DFT results

At the PBEsol level, ordered Zn$_{0.2}$Hg$_{0.8}$Se$_{0.4}$Te$_{0.6}$ (Cm) shows an energy relative to the composition-weighted average of Zn$_5$Se$_2$Te$_3$ and Hg$_5$Se$_2$Te$_3$ in their Imm2 forms of 4.746 meV atom⁻¹.

At the optB88-vdW level, Zn3Hg2Se2Te3 (Imm2) (remark: doubtful: it includes the strain energy of another functional's geometry) shows an energy relative to the composition-weighted average of Zn$_5$Se$_2$Te$_3$ and Hg$_5$Se$_2$Te$_3$ in their Imm2 forms of -0.790 meV atom⁻¹.